DFT results

Compound  Symmetry  System  Theory  Remark  Defect pairing energy (negative when pairing is favourable) [eV]
Ge3Bi12Si2Te19  Cm  close pair  r2SCAN+rVV10  doubtful  -0.955
Ag11AuSn4  Pmmm  middle pair  SevenNet-0 (machine-learned potential)  -  -0.050
TaTi7Ru6Cu2  Cm  close pair  PET-MAD-S 1.6 (machine-learned potential)  -  -0.001
Y2Pd6PS7  R3  far pair  r2SCAN  doubtful  0.007
Pt7SbS8  P1  middle pair  HSE06  doubtful: it includes the strain energy of another functional's geometry  0.306
Cs4In2SeCl9  Cm  far pair  AM05  doubtful: it includes the strain energy of another functional's geometry  -0.252
Zn8BS9  Cm  close pair  PBEsol  doubtful  -0.711
BaRh4SO7  Cm  middle pair  r2SCAN  doubtful: the cells may differ in a second way, such as a distortion that only some of them made, so their differences needn't come from the stated change  0.263